DFT results

crystal; case; functional; ionization potential (IP) [eV]
half-Heusler FeTiTe(110); nonmagnetic calculation; r2SCAN+rVV10; 3.9